{"compound": "Ca3S2Se", "space_group": "P-3m1, #164", "method": "PBEsol", "bulk modulus B0 [GPa]": 58}